Simulation summary

compound; symmetry; functional; remark; result
BPS4; I222, no. 23; r2SCAN+rVV10 shifted to the HSE06 gap; -; "refractive index at long wavelengths 2.17; electronic permittivity 4.71; refractive index at 589 nm 2.24; birefringence at long wavelengths 0.334; birefringence at 589 nm 0.366; Abbe number 22"
NbBiBa2O6; R-3, no. 148; r2SCAN shifted to the HSE06 gap; -; "refractive index at long wavelengths 2.26; electronic permittivity 5.10; refractive index at 589 nm 2.35; birefringence at long wavelengths 0.019; birefringence at 589 nm 0.014; Abbe number 17"
Al2Pd2Ca; I4/mmm, no. 139; r²SCAN; -; states at the Fermi level 0.42 per eV per atom
AuPd3Ca; Imma, no. 74; r²SCAN; -; "plasma frequency 4.13 eV; rms Fermi velocity 5.30 ×10⁵ m/s; resistivity times mean free path 16.6 ×10⁻¹⁶ Ω m²; lowest plasma frequency 3.23 eV; highest plasma frequency 4.83 eV; resistivity times mean free path along best axis 11.8 ×10⁻¹⁶ Ω m²"
HfSc5P6; C2/m, no. 12; r²SCAN; -; "field gradient Vzz (Hf) 0.22 ×10²¹ V/m²; field gradient's asymmetry (Hf) 0.99; quadrupole coupling size (Hf) 17.9 MHz; highest NQR line (Hf) 3.44 MHz"
RuMoHf2; P4/mmm, no. 123; r²SCAN; metallic, and in good metals electrons carry most of the heat; "electronic thermal conductivity by Wiedemann Franz at 300 K 64 W/(m K); bulk over shear modulus 2.29; longitudinal sound speed 4.75 km/s; transverse sound speed 2.50 km/s; mean sound speed 2.79 km/s; Debye temperature 320 K; minimum lattice thermal conductivity 0.81 W/(m K)"
Cu5Pd4Nb; P-1, no. 2; r²SCAN; -; "field gradient Vzz (Nb) 3.64 ×10²¹ V/m²; field gradient's asymmetry (Nb) 0.91; quadrupole coupling size (Nb) 28.2 MHz; highest NQR line (Nb) 4.37 MHz"
ZrMgSc2C; P4/mmm, no. 123; r²SCAN; -; volume 19.5 Å³/atom
Ba2Mg3Zn; R-3m; r²SCAN; -; "magnetisation 0.028 T; spin polarisation at Fermi level -4 %"
Ti2CoAg; P4/mmm; r²SCAN; -; "quadrupole coupling size (Co) 16.2 MHz; highest NQR line (Co) 3.47 MHz; field gradient Vzz (Ag) -2.45 ×10²¹ V/m²; field gradient's asymmetry (Ag) 0.00"
CrBF5; C2/c, no. 15; r2SCAN+U; -; net magnetic moment 0.57 μB/atom
Cs3NaMn2I9; P-3m1; r2SCAN+U+rVV10; -; "nearest neighbours (Mn–I) 2.79 Å; nearest neighbours (Na–I) 3.05 Å; nearest neighbours (Cs–I) 4.08 Å"
OsErB4; Pbam, no. 55; r²SCAN; -; "permittivity at 633 nm (ε1) 9.2; permittivity at 633 nm (ε2) 11"
ScLa3S6; R-3, no. 148; r2SCAN+rVV10; -; "bulk over shear modulus 3.46; longitudinal sound speed 4.70 km/s; transverse sound speed 2.15 km/s; mean sound speed 2.42 km/s; Debye temperature 239 K; minimum lattice thermal conductivity 0.55 W/(m K)"
B2 MgEr; -; r²SCAN; -; "elastic constant (C11) 59.9 GPa; elastic constant (C12) 39.2 GPa; elastic constant (C44) 47.1 GPa"
AlCu6Si; P4/mmm, no. 123; r²SCAN; -; "interband ε2 (3 eV) 9.1; interband ε2 (5 eV) 7.4"